Q: What does GGA-PBE give for R-phase BiFeO3 (at 5 GPa)?
A: The length of lattice vector a is 5.574 Å, the unit-cell edge length c is 13.66 Å, the crystallographic density Dx is 8.480 g/cm³, the average nearest-neighbor distance ⟨dNN⟩ is 2.028 Å, the shortest O nearest-neighbour distance is 1.955 Å and the largest O–ligand distance in the first coordination shell is 2.435 Å.
As measured, BiFeO3 (R3c) at ambient pressure has a density of 8.4 g/cm³. As measured, BiFeO3 (rhombohedrally distorted perovskite, R3c) at ambient pressure has a = 5.578, c = 13.868 Å (hexagonal setting).

Q: What does GGA-PBEsol give for Mn2HfTiO6 in R3 (+1% biaxial strain in the (0001) plane, other dimensions held)?
A: The max. atomic spin moment ms is 4.554 μB.